At the PBE level, cubic La<sub>2</sub>TmMg intermetallic in Fm-3m, No. 225 shows a bulk modulus K of 35 GPa.

According to r²SCAN+rVV10, hexagonal SrAgBi intermetallic in P6<sub>3</sub>/mmc, No. 194 has a bulk modulus K of 44 GPa.

At the r²SCAN+rVV10 level, cubic NaIn<sub>5</sub>Se<sub>4</sub>S<sub>4</sub> in F-43m, No. 216 shows a bulk modulus K of 58 GPa.

At the r2SCAN level, tetragonal lanthanum tantalate in I4<sub>1</sub>/amd, No. 141 shows a bulk modulus K of 118 GPa.

According to r2SCAN, UOsAl in Cmcm has a bulk modulus K of 150 GPa.

At the r2SCAN level, cubic LiCuTe (lithium copper telluride) in F-43m, No. 216 shows a bulk modulus K of 49 GPa.

At the r2SCAN level, liberite (lithium beryllium silicate) shows a bulk modulus K of 116 GPa.

According to PBE, orthorhombic Nb<sub>4</sub>B<sub>3</sub>C<sub>2</sub> in Cmcm, No. 63 has a bulk modulus K of 284 GPa.

At the r2SCAN level, Mg2Ni5B4 in Fmmm shows a bulk modulus K of 166 GPa.

According to r2SCAN, MgCoGe in P4/nmm has a bulk modulus K of 104 GPa.

At the PBE level, ErRh2Si in I41/amd (no spin) shows a bulk modulus K of 149 GPa.

At the r²SCAN+rVV10 level, tetragonal lead chloride iodide in P4/nmm, No. 129 shows a bulk modulus K of 36 GPa.

At the r2SCAN level, tetragonal W<sub>4</sub>CrGaB<sub>2</sub> (tungsten chromium gallium boride) in I4/mcm, No. 140 shows a bulk modulus K of 290 GPa.

According to r2SCAN, orthorhombic RbLi2YF6 in Pmma, #51 has a bulk modulus K of 44 GPa.

At the r2SCAN level, LiMgPtSn in F-43m shows a bulk modulus K of 99 GPa.

At the r2SCAN level, V3Rh in Pm-3n shows a bulk modulus K of 234 GPa.